When Cs2LiSbCl6 (Fm-3m) is calculated with DFT (r2SCAN), the shear modulus (Hill average) is 12.72 GPa, the Young's modulus (Hill average) is 32.36 GPa, the elastic constant C11 is 38.49 GPa, the elastic constant C12 is 16.24 GPa and the elastic constant C44 is 13.91 GPa. We ran DFT-PBEsol on vacancy-ordered double perovskite Cs2SnCl6 and found that its shear modulus (Hill average) is 6.37 GPa, its Young's modulus (Hill average) is 16.15 GPa, its elastic constant C11 is 17.89 GPa, its elastic constant C12 is 8.41 GPa and its elastic constant C44 is 7.77 GPa.